Calculated properties

Q: What does r2SCAN give for the (Sn_Hf + La_Hf) complex in monoclinic HfO₂ [P2₁/c] (charge state -1) (remark: such values missed their lab check)?
A: The initial-state O 1s BE shift vs. pristine bulk (one atom, 0.9 Å from defect center) is -0.33 eV, the initial-state O 1s BE shift vs. pristine bulk (one atom, 2.2 Å from defect center) is -0.01 eV, the initial-state O 1s BE shift vs. pristine bulk (one atom, 2.3 Å from defect center) is 0.04 eV, the initial-state O 1s BE shift vs. pristine bulk (one atom, 2.6 Å from defect center) is -0.36 eV, the initial-state O 1s core-level binding-energy shift relative to the perfect crystal (single atom 3.1 Å from the defect center, lower value of the 2 inequivalent sites at that distance) is -0.31 eV and the initial-state O 1s core-level shift (CLS, binding-energy scale) from pristine bulk for one atom in the shell 3.1 Å from the defect center, higher in value of the shell's 2 site classes is -0.03 eV.

Q: What does r2SCAN give for the (Ti_Zr + N_O) complex in monoclinic ZrO₂ (defect charge -1, O site with CN = 4, host d(O–Zr) = 2.15–2.27 Å) (remark: such values missed their lab check)?
A: The initial-state O 1s BE shift vs. pristine bulk (one atom, 2.2 Å from defect center) is -0.08 eV, the initial-state O 1s core-level binding-energy shift relative to the perfect crystal (single atom 2.3 Å from the defect center, lower value of the 2 inequivalent sites at that distance) is -0.42 eV, the initial-state O 1s core-level shift (CLS, binding-energy scale) from pristine bulk for one atom in the shell 2.3 Å from the defect center, higher in value of the shell's 2 site classes is -0.25 eV, the initial-state O 1s BE shift vs. pristine bulk (one atom, 2.6 Å from defect center) is -0.07 eV, the initial-state O 1s BE shift vs. pristine bulk (one atom, 2.7 Å from defect center) is -0.28 eV and the initial-state O 1s BE shift vs. pristine bulk (one atom, 3.1 Å from defect center) is -0.29 eV.

Q: What does r2SCAN give for the (Y_Zr + Mg_Hf) complex in ordered Hf₀.₅Zr₀.₅O₂ [Pc] (ferroelectric orthorhombic phase with alternating (001) planes of Hf and Zr, q = -1) (remark: such values missed their lab check)?
A: The initial-state O 1s BE shift vs. pristine bulk (one atom, 3.1 Å from defect center) is -0.47 eV, the initial-state O 1s BE shift vs. pristine bulk (one atom, 3.3 Å from defect center) is -0.57 eV, the initial-state O 1s BE shift vs. pristine bulk (one atom, 3.4 Å from defect center) is -0.35 eV, the initial-state O 1s BE shift vs. pristine bulk (one atom, 3.6 Å from defect center) is -0.04 eV, the initial-state O 1s BE shift vs. pristine bulk (one atom, 3.7 Å from defect center) is -0.24 eV and the initial-state O 1s BE shift vs. pristine bulk (one atom, 3.8 Å from defect center) is -0.41 eV.